Computed values

compound; space group; functional; remark; hole mass (harmonic mean over directions) [m_e]
monoclinic tritin tetroxide; P2_1/c, #14; r2SCAN+rVV10; -; 2.459
monoclinic Sn3Pb2O8; C2/m, #12; r²SCAN; doubtful; 1.151